DFT results

Calculations on the neutral point defect Vac_Ti in Rh2TiSi (#139) (supercell size: 32 atoms) with r2SCAN yield a density of states N(E) averaged over approximately E_F ± 0.4 eV of 0.344 states/eV per atom.
With r²SCAN+rVV10, we obtain for N substituting for O (next to 1 Ru) in layered perovskite Sr2RuO4 (I4/mmm) (1 in 20) a density of states N(E) averaged over approximately E_F ± 0.4 eV of 0.503 states/eV per atom.
Calculations on BaAl2Po4 (I422) with PET-MAD-S 1.6 (machine-learned potential) yield an E_f of -0.80 eV atom⁻¹.
Calculations on an atomically thin sheet of Mn2PbI6 (#12) (N = 2 layers) with SevenNet-l3i5+D3(BJ) (machine-learned potential) yield a cleavage energy E_cl of 0.22 J m⁻².
Calculations on the point defect Ge_O in scheelite-type MoBaO4 (#88) (1 of 16 replaced) with HSE06 yield a computed maximum bandgap in the neighbourhood of the Fermi energy of 2.188 eV and a computed occupied-unoccupied gap of 1.731 eV. As measured, undoped MoBaO4 (scheelite, I41/a) has an optical gap of 4.3 eV (powder, solid-state synthesis at 900 C, crystallite size 154 nm, UV-Vis absorption).
Calculations on a sheet of CuTeSeCl (P21/c) (2 layers) with r²SCAN+D3(BJ) yield an ionization potential (IP) of 5.41 eV.
With optB88-vdW, we obtain for PdLa (#11) a density of states N(E) averaged over approximately E_F ± 0.4 eV of 0.797 states/eV per atom.
With HSE06, we obtain for the (110) surface of InRh3Mg2 (#123) (4.4-Å-thick slab) (remark: doubtful: it includes the strain energy of another functional's geometry) a surface energy σ of 1.60 J m⁻².
Calculations on the (11-20) surface of GaAl4P2As3 (R3m) (7.9 Å film) with HSE06 yield an E_vac − E_CBM of 4.06 eV.
Calculations on SnAl2GaRhSc3Ge (#6) with r2SCAN yield an average distance d_avg from Ge to the 9 nearest atoms of 2.790 Å and an average distance d_avg from Sn to the 9 nearest atoms of 2.886 Å.
Calculations on Ir4BaSi4 (#87) with PBEsol yield an atomic volume of 17.4 Å³/atom.
With PBEsol, we obtain for the point defect Sb_Se (next to 6 Pb) in Sn2Pb3S3Se2 (#8) (1 of 6 replaced) an energy of substitution of 1.74 eV.
Calculations on a (001) film of CaCo4Sn6 (about 9 Å thick (on the ordered crystal's own axes), with Pb for the outermost Sn) with PBEsol yield a computed VBM–CBM gap of 0.00 eV.
Calculations on the (001) surface of Nb4TiC4 (#87) (6.7-Å-thick slab) with PBEsol yield a surface energy σ of 1.97 J m⁻².
Calculations on Hf3MgN (#166) with SevenNet-0 (machine-learned potential) yield an atomic volume of 18.4 Å³/atom.
With r²SCAN+rVV10, we obtain for MnTi2Se4S2 (#12) an E_f of -1.18 eV atom⁻¹.
Calculations on Rh substituting for Ir (13-fold site) in Ir3Si (I4/mcm) (16.7% Rh) with LDA yield a density of states N(E) averaged over approximately E_F ± 0.4 eV of 0.674 states/eV per atom.
Calculations on VSCl (#12) with PBEsol+DMFT yield a largest screened d-shell local moment in the paramagnetic phase of 0.748 μB, a largest unscreened (instantaneous) d-shell local moment of 1.914 μB and a mass enhancement factor of 1.940.
With HSE06, we obtain for Ba3Be3As2PH3 (R3) a bulk modulus B of 59 GPa.
Calculations on the point defect Bi_Hf in HfCa2O4 (#55) (1 of 4 replaced) with r2SCAN (remark: doubtful) yield a cell spin magnetic moment of 0.500 μB and a largest atomic spin magnetic moment of 0.102 μB.
With r²SCAN+rVV10, we obtain for Cd substituting for Mg in MgY2N (P63/mmc) (1 in 8) (remark: doubtful: it includes the strain energy of another functional's geometry) an energy of substitution of -0.35 eV.
With PET-MAD-S 1.6+D3(BJ) (machine-learned potential), we obtain for CaHe2ZrF6 (Fm-3m) a lowest optical-branch frequency at the BZ center (negative for an imaginary mode) of 14.80 cm⁻¹.
With PBEsol, we obtain for the (001) surface of Sn2IrEu (#63) (15.0-Å-thick slab) a surface energy σ of 1.09 J m⁻².
Calculations on the neutral point defect Vac_La (site 2 of 3) in OsLa6I10 (#2) (supercell size: 34 atoms) with HSE06 yield a computed maximum bandgap in the neighbourhood of the Fermi energy of 1.209 eV, a computed occupied-unoccupied gap of 0.746 eV, a cell spin magnetic moment of 1 μB and a largest atomic spin magnetic moment of 0.071 μB.
With PBEsol, we obtain for RbTiSe2 (C2/c) an E_f of -1.17 eV atom⁻¹.
Calculations on the (010) surface of Ru3CuAl8 (Immm) (8.3 Å film) with r2SCAN yield a surface energy σ of 1.71 J m⁻².
With WC, we obtain for the point defect Mg_Sn in SnCu4Sb (#216) (1 of 4 replaced) (remark: doubtful: it includes the strain energy of another functional's geometry) an energy of substitution of -1.06 eV.
With LAK, we obtain for Sc2CaO4 (#63) a computed maximum bandgap in the neighbourhood of the Fermi energy of 3.514 eV and a computed occupied-unoccupied gap of 3.514 eV.
With PBEsol+DMFT, we obtain for K substituting for Ba (site 1 of 2) in 6H-BaRuO3 (P63/mmc) (1 in 6) a largest screened d-shell local moment in the paramagnetic phase of 1.359 μB and a largest unscreened (instantaneous) d-shell local moment of 2.041 μB.
With HISS, we obtain for the (010) surface of In5N2P3 (#8) (7.8-Å-thick slab) an E_vac − E_CBM of 4.07 eV.
With SevenNet-0 (machine-learned potential), we obtain for Ni5Pt4 (#139) a lowest optical-branch frequency at the BZ center (negative for an imaginary mode) of 80.54 cm⁻¹.
With r2SCAN, we obtain for SnGe2Si2 (#2) a unit-cell parameter a of 4.066 Å, a b-axis lattice constant of 5.749 Å and a cell length c of 10.73 Å.